DFT results

Compound; Space group; System; Theory; Result
UCo3; No. 166; uranium-site niobium (20-fold site), 11.1% Nb-doped; r2SCAN; "lattice constant a 4.713 Å; lattice constant c 23.80 Å; mean distance from the doped site to its 20 nearest neighbours 2.970 Å; change in volume per atom -0.902 %"
Lu2C3N6; No. 155; nitrogen-site sulfur, substituted fraction x = 1/24; HSE06; "lattice constant a 6.293 Å; lattice constant c 14.92 Å; mean distance from the doped site to its nearest neighbour 1.733 Å; change in volume per atom 0.662 %"
In2Ga2SSe3; P3m1; -; r2SCAN+D3(BJ); "lattice constant a 3.843 Å; lattice constant c 32.87 Å"
NbAu6Zn; No. 123; -; r2SCAN; "lattice constant a 4.133 Å; lattice constant c 8.082 Å; density 16.11 g/cm³; mean distance to the nearest neighbour 2.888 Å; mean distance from Zn to its 12 nearest neighbours 2.898 Å"
yttrium disilicate; No. 11; silicon-site gallium (site 1 of 2), substituted fraction x = 1/8; r2SCAN; "lattice constant a 5.075 Å; lattice constant b 8.058 Å; lattice constant c 7.388 Å; mean distance from the doped site to its 4 nearest neighbours 1.824 Å; change in volume per atom 1.029 %"
Mg4HfAg5; P4/mmm; -; r2SCAN; "lattice constant a 3.212 Å; lattice constant c 17.70 Å; density 7.410 g/cm³; mean distance to the nearest neighbour 2.868 Å; shortest distance between two atoms 2.854 Å"
chalcopyrite silver gallium selenide; -; silver-site iridium, substituted fraction x = 1/8; r2SCAN; "lattice constant a 6.006 Å; lattice constant c 10.92 Å; mean distance from the doped site to its 4 nearest neighbours 2.447 Å; change in volume per atom -1.024 %"
VW; No. 227; -; r2SCAN; lattice constant a 6.155 Å
BaIn2S2Se2; Cccm; P substituting for S, 1 in 8; HSE06; "lattice constant a 6.729 Å; lattice constant b 11.35 Å; lattice constant c 11.20 Å; mean distance from the doped site to its 2 nearest neighbours 2.545 Å; change in volume per atom 0.296 %"
GeSi13; No. 5; -; PBEsol; "lattice constant a 12.18 Å; lattice constant b 5.448 Å; lattice constant c 8.614 Å"
TiMo2S6; No. 8; molybdenum-site antimony (site 2 of 2), substituted fraction x = 1/6; r2SCAN+D3(BJ); "lattice constant a 12.21 Å; lattice constant b 3.256 Å; lattice constant c 9.702 Å; mean distance from the doped site to its 6 nearest neighbours 2.555 Å; change in volume per atom 3.311 %"
BaTa6O16; Amm2; Ru substituting for Ta (site 4 of 4), 8.33% Ru; r2SCAN; "lattice constant a 3.876 Å; lattice constant b 10.23 Å; lattice constant c 15.13 Å; mean distance from the doped site to its 6 nearest neighbours 1.957 Å; change in volume per atom -0.640 %"